DFT results

## the reaction Ta(NH2)F2* + H* → Ta(NH2)F* + HF* on N-terminated ε-TaN(10-11)
harmonic transition-state theory on optB88-vdW//rev-vdW-DF2 results
remark: the same calculation in rev-vdW-DF2 missed its lab check on barriers; freeing the products takes more than this barrier; a reactant or product has no intact minimum
lg(k$_{f}$/s⁻¹) at 200 °C, site-normalised, unit coverages: -16.2
lg(k$_{f}$/s⁻¹) at 300 °C, site-normalised, unit coverages: -11.0
lg(k$_{f}$/s⁻¹) at 400 °C, site-normalised, unit coverages: -7.4

## HBr adsorbed on bare Si0.5Ge0.5(100), with buckled dimers (p(2×2)), coverage 0.82 per nm², intact
r2SCAN+rVV10 results
remark: one random arrangement of the alloy; at best metastable, as a reacted form is lower in r2SCAN+rVV10
net charge of the adsorbed species by Bader partitioning: -0.14 e
shift in the local vacuum level above the surface upon adsorption: 0.21 eV

## α-cristobalite SiO$_{2}$(101) surface with 4.9 single silanol groups per nm², band of the Si-O stretch of OH bonded to Si (mixed with the motion of the slab's own bonds; bend of OH bonded to Si; the higher in wavenumber of 2 such; one mode per cell), 1.6 nm² supercell
r2SCAN+rVV10 results
remark: not checked against measurements
IR band intensity per simulation cell (electric field along the surface normal): 210 km/mol

## hydrogen-occupied oxygen vacancy (one H) in amorphous In$_{2}$O$_{3}$
HSE06 (relaxed in HSE06) results
remark: a learned potential made the glass; not checked against measurements; the RPA puts such levels lower in energy; only 7 of 21 sites gave a value; leaves out sites that trap nothing; some of its traps are shallow in r2SCAN, and may ionise in a larger cell
spread (1σ) of the +1/-1 defect transition level over sites: 0.13 eV
σ of ε(+1/-1) over sites, after any downhill hop at each charge: 0.17 eV

## Cu2O(100) with 5.6 bridging OH per nm² (a model of copper's native oxide), reaction Ru(EtCp)2 → C14H17Ru* + H* (by C-H scission; Ru(EtCp)2 = bis(ethylcyclopentadienyl)ruthenium) at a full inhibitor layer of aniline (bound by aniline + OH* → C6H6N* + H2O; 4.2 per nm²), 1.43 nm² cell
optB88-vdW//r2SCAN+rVV10 results
remark: not checked against measurements; a surface atom is drawn up, over an unknown barrier; from a constrained structure, not a true saddle
transition-state level, with the zero of energy at the separated reactants: 2.73 eV
surface reaction barrier starting from the adsorbed state: 3.65 eV
ΔE$_{TS}$, inhibited minus uninhibited surface, each at its best site: 2.25 eV

## the Σ9 (11 11 -1)/(-1-11)[1-10] asymmetric tilt grain boundary in fcc Ir
RPBE results
remark: not checked against measurements
separation energy: 3.42 J m-2

## amorphous multicomponent oxide with In, Ga and Zn cations in a mole ratio of 1:3:6, O atom (neighbours Ga at 1.80 Å (which has 4 O), Ga at 1.85 Å (4 O), Zn at 2.06 Å (4 O); 3.22 Å from the defect) at an O vacancy (charge +2; the missing O was bonded to 2 Ga and 1 Zn; nearest metals Ga at 1.8 Å, Zn at 2.0 Å, Ga at 2.7 Å, Zn at 3.0 Å and Zn at 3.5 Å), broadened by 1 eV, energy scale aligned to the experimental peak of ZnO
r2SCAN with a full core hole results
remark: such values missed their lab check; a learned potential made the glass; includes a lasting rearrangement of the glass
rising-edge energy at 0.25 Mb in the O K-edge absorption spectrum: 532.45 eV
center of mass of the O K-edge XAS spectrum between 528 and 548 eV: 538.56 eV
oxygen K-edge absorption peak energy (1st of 2 peaks): 535.1 eV
energy of the 2nd of 2 maxima in the oxygen K-edge X-ray absorption spectrum: 536.4 eV

## clean Ru(0001) surface, reaction SiMe3(NHSiMe3) → C6H18NSi2* + H* (by C-H scission; SiMe3(NHSiMe3) = hexamethyldisilazane), 1.01 nm² surface unit cell
r2SCAN+rVV10 results
Bader net atomic charge of the reacting Ru at the saddle point: 0.07 e
Bader net atomic charge of the reacting C at the saddle point: -0.96 e
Bader net atomic charge of the reacting H at the saddle point: -0.03 e

## hexagonal La$_{2}$O$_{3}$(0001) surface with a hydroxyl density of 10.0 OH/nm², reaction OH* + aniline → NHPh* + H2O, 1.20 nm² surface unit cell
rev-vdW-DF2//r2SCAN+rVV10 results
remark: not checked against measurements; the slab has a lower form; the surface has many forms, and lower ones may exist
E(adsorbed products) − E(separated reactants): -0.57 eV
ΔE$_{r}$ for non-interacting reactants going to non-interacting products: 0.70 eV
desorption energy E$_{des}$ of the gas-phase product: 1.27 eV

## CuI* → Cu* + I* on Al-terminated θ-CuAl$_{2}$(001)
harmonic transition-state theory on optB88-vdW//rev-vdW-DF2 results
remark: the same calculation in rev-vdW-DF2 missed its lab check on barriers; the saddle has no imaginary mode on a rigid slab; the surface itself rearranges
log10 k$_{f}$(200 °C) in s⁻¹: 9.0
log10 k$_{f}$(300 °C) in s⁻¹: 9.5
log10 k$_{f}$(400 °C) in s⁻¹: 9.9
base-10 logarithm of the reactive sticking coefficient at 300 °C: 0.0

## β-ZrF4(-111), reaction Zr* + 4 F* + HBr(g) → Zr vacancy + ZrF3Br(g) + HF(g) at a top Zr atom (originally bonded to 6 F), 1.80 nm² cell
RPBE//r2SCAN+rVV10 results
remark: r2SCAN+rVV10 missed its lab check on which materials etch
energy change of the overall reaction per etched atom: 0.75 eV

## β-Si3N4(0001) with 6.0 OH and 6.0 NH per nm², surface Si atom (bonded to 4 N; 2.8 Å below the surface's top heavy atom; one of 9 alike)
PBEsol ΔSCF on r2SCAN+rVV10 geometries results
remark: its lab check passed, but had no case like this; the surface is metastable, as it has a lower form
Si 2p3/2 BE (vs. E$_{vac}$, one-point calibration to experiment): 107.08 eV

## CH$_{3}$N(CH$_{3}$)CH$_{2}$CHNCH$_{3}$ adsorbed on the Si-terminated CoSi$_{2}$(111) surface
optB88-vdW//rev-vdW-DF2 results
remark: the same calculation in rev-vdW-DF2 missed its lab check
adsorption energy ΔE$_{ads}$ (exothermic negative): -2.04 eV
formation energy E$_{f}$ with respect to gaseous CH$_{4}$, NH$_{3}$ and H$_{2}$: 3.89 eV

## surface dissociation step IrH(PF$_{3}$)$_{2}$* + * → Ir(PF$_{3}$)$_{2}$* + H* on Al/Ir-terminated IrAl(110)
RPBE//rev-vdW-DF2 results
remark: this method puts whole depositions too far uphill
reaction energy relative to isolated adsorbed species, without coadsorbate interactions: -0.14 eV

## amorphous InGaZnO$_{4}$ with a low mass density of 4.75 g cm⁻³, O atom (bonded to 1 In, 1 Ga and 1 Zn; 3.01 Å from the defect) at an O vacancy holding one H (charge +1; as H on metal; the missing O was bonded to 2 In and 1 Ga; nearest metals Ga at 1.9 Å, In at 2.1 Å, In at 2.5 Å, Ga at 3.3 Å and In at 3.7 Å)
r²SCAN results
remark: such values missed their lab check; a learned potential made the glass
¹⁷O QCC (C_Q): 5.77 MHz
asymmetry parameter η of the electric field gradient tensor: 0.35

## GeH$_{4}$ adsorbate on a hydroxylated α-Al$_{2}$O$_{3}$(0001) surface with a bridging OH coverage of 15.3 per nm², coverage 0.73 × 10¹⁴ cm⁻², molecular state
HSE06-D3//r2SCAN+rVV10 results
remark: not checked against measurements
adsorbate binding energy E$_{b}$ (more negative = stronger binding): -0.36 eV

## hydroxylated monoclinic HfO2(-111), with 2.3 terminal OH and 2.3 bridging OH per nm², Cl atom (in Cl3Zr; bonded to Zr) of the adsorbed product of the step O-H* + ZrCl4 → O-ZrCl3* + HCl, coverage 0.76 per nm²
HSE06 ΔSCF on r2SCAN+rVV10 geometries results
remark: its lab check passed, but had no case like this; the product may have lower forms
Cl 2p3/2 core ionization energy (relative to the vacuum level of the surface with no adsorbate, calibrated using one experimental peak): 203.77 eV

## amorphous InZnO_x (In/Zn = 5/1), O atom (bonded to 3 In; 2.87 Å from the defect) at an O vacancy holding two H (charge +2; as one H on metal and a hydroxyl; the missing O was bonded to 4 In and 1 Zn; nearest metals Zn at 2.0 Å, In at 2.3 Å, In at 2.6 Å, In at 2.7 Å and In at 2.8 Å)
r²SCAN results
remark: such values missed their lab check; a learned potential made the glass
¹⁷O QCC (C_Q): 5.19 MHz
asymmetry parameter η of the electric field gradient tensor: 0.23

## extra O atom at an interstitial site near the amorphous HfO$_{2}$/amorphous In$_{3}$GaZn$_{2}$O$_{8}$ interface, 1.0 Å into the amorphous HfO2 from interface 1, bonded to 1 In + 2 O at charge +2, bonded to 1 Hf + 1 In + 1 Zn at charge -2
HSE results
remark: one site in one model; this method missed its lab check
Fermi level above the amorphous In$_{3}$GaZn$_{2}$O$_{8}$ VBM at which charge states +1 and 0 have equal formation energy: 1.11 eV
(+1/0) charge transition level below the CBM of amorphous In$_{3}$GaZn$_{2}$O$_{8}$: 1.16 eV
Fermi level above the amorphous HfO$_{2}$ VBM at which charge states +1 and 0 have equal formation energy: 1.53 eV
(+1/0) charge transition level below the CBM of amorphous HfO$_{2}$: 4.02 eV

## aqueous cleavage of the Si-O bond of Si(CH(CH3)2)(OH)2-OSiH3 (a cluster model of a low-k film or a silane's monolayer) by F⁻, 3 extra explicit H2O, [etchant] = 1 M, associative pathway
ωB97M-V/SMD//B3LYP-D4 results
remark: this method missed its lab check; the change with temperature is unreliable
Gibbs free energy of activation ΔG‡ at 80 °C for the greatest climb from the reactants or any previously reached minimum: 83.2 kJ mol⁻¹
log10(k$_{Eyring}$/s⁻¹) per bond at 80 °C with 1 mol/L etchant: 0.6

## the aqueous cleavage of the Ge-N bond of Ge(OH)3-NH2 (a cluster model of the oxidised surface of a nitride of Ge) by HF2⁻, 3 further explicit waters, etchant at 1 mol/L, an alternative to the lowest path found, associative path
ωB97M-V/C-PCM//B3LYP-D4 results
remark: this method missed its lab check
Gibbs free energy of activation ΔG‡ at 25 °C for the greatest climb from the reactants or any previously reached minimum: 34.9 kJ mol⁻¹

## a regular Si-Si bond near the interface of nitrided SiO2 on Si(001), 1.2 Å into the Si from interface 1, total charge 0, reaction: Si-Si + H2S → Si-SH + H-Si
HISS results
remark: one path at one site in one model; not checked against measurements
energy of the initial state with respect to the neutral site plus free H$_{2}$S: 0.11 eV
E$_{TS}$ relative to neutral site + H$_{2}$S(g): 2.27 eV
final-state energy relative to the isolated neutral site and gas-phase H$_{2}$S: 1.12 eV

## gas-phase reaction SnCl3(acac) → SnCl2(acac) + Cl, acac: acetylacetonato
r2SCAN-D4//PBE0-D3(BJ) results
bond strength as the dissociation enthalpy at T = 298 K: 337.1 kJ mol⁻¹

## gas-phase dissociative electron attachment e⁻ + Ru(EtCp)Et(CO)2 → Ru(EtCp)Et(CO)⁻ (rearranged) + CO
ωB97M-V//ωB97X-D3(BJ) results
remark: not checked against measurements
thermodynamic energy threshold E$_{thr}$ at 0 K: 0.69 eV